Computed values

Task: estimate the hybrid DFT (HSE06) result for Al on La's site in cubic La2O3 [Ia-3] (on the 24d site with 6 O neighbours at a mean 2.45 Å) (remark: this charge state isn't settled).
Answer: nearest-neighbor Al-O distance (charge state +4) 1.76 Å and distance of the Al atom from the lattice site, charge +4 0.89 Å